crystal & case & theory & remark & IR intensity per cell summed over both in-plane directions [km/mol] \\
\hline
OH-terminated amorphous SiO2 (4.1 OH nm⁻²) & band of the bend of OH bonded to Si (mixed with the Si-O stretch of OH bonded to Si; the lower in wavenumber of 2 such; 2 modes per cell) at the reacting site after the step O-H* + SiMe3Cl → O-SiMe3* + HCl, 1.5 nm² cell & DFT (PBEsol) & not checked against measurements; one small patch, and a learned potential made the glass; the product may have lower forms; rough, from few k-points & 690 \\
β-Si3N4(0001) covered with NH2 (6.0 nm⁻²) and NH (6.0 nm⁻²) & band of the wag of NH2 bonded to Hf and N (mixed with the N-N stretch of NH2 bonded to Hf and N; one mode per cell) at the reacting site after the step N-HfCl3* + N2H4 → N-HfCl2(NHNH2)* + HCl (earlier: HfCl4 binds at N-H and loses Cl as HCl), 1.5 nm² cell & DFT (PBEsol) & not checked against measurements; the product may have lower forms; rough, from few k-points & 46 \\